1. MgCr₂Te₄ (magnesium chromium telluride) (I4₁/amd), point defect Ti_Cr, 1 in every 8 substituted: DFT-PBEsol ΔE_sub -1.08 eV
2. 4Hb-TaS₂, point defect Pd_Ta (site 1 of 2), 1 in every 12 substituted: DFT (LDA) (remark: doubtful: it includes the strain energy of another functional's geometry) ΔE_sub 3.24 eV
3. SrGa₂Al₆ intermetallic (P4/mmm), point defect Ni_Al (site 2 of 3), 1 in every 24 substituted: MS0 (remark: doubtful: it includes the strain energy of another functional's geometry) ΔE_sub -0.55 eV
4. ZrSi₂ (zirconium silicide) (C2/c), point defect Co_Si (next to 2 Si and 6 Zr), 1 in every 20 substituted: DFT-HSE06 ΔE_sub 0.61 eV
5. SrRhCoSi₂ (strontium rhodium cobalt silicide) (I4̄m2), point defect Sn_Si, 1 in every 10 substituted: DFT-r2SCAN ΔE_sub 0.99 eV
6. Ba₃Pt₄Sn₄ intermetallic (I4̄2m), point defect La_Ba, 1 in every 9 substituted: MACE-MPA-0 (machine-learned potential) ΔE_sub -0.14 eV
7. Nb2MoSe2Te4 (P3m1), Cl substituting for Se (site 1 of 2), 1 in 8: DFT-r2SCAN (remark: doubtful: it includes the strain energy of another functional's geometry) ΔE_sub 0.41 eV
8. Ti₃NbC₂N₂ (R3m), point defect Si_C (next to 6 Ti), 1 in every 8 substituted: DFT-r2SCAN ΔE_sub 4.04 eV
9. PdNi₂Se₂ (palladium nickel selenide) (C2/m), point defect Mg_Ni, 1 in every 16 substituted: PET-OMat-S (machine-learned potential) ΔE_sub -0.84 eV
10. Ga₂AlBP₄ (P3m1), point defect Se_P (next to 1 Al and 3 Ga), 1 in every 16 substituted: DFT (LDA) (remark: doubtful: it includes the strain energy of another functional's geometry) ΔE_sub 0.52 eV
11. Mg₂Rh₉Zn intermetallic (P4/mmm), point defect Ru_Rh (site 1 of 4), 1 in every 36 substituted: DFT-HSE06 ΔE_sub 0.79 eV
12. CsKZnSn intermetallic (Amm2), point defect Ba_K, 1 in every 8 substituted: DFT-HSE06 (remark: doubtful: it includes the strain energy of another functional's geometry) ΔE_sub -0.14 eV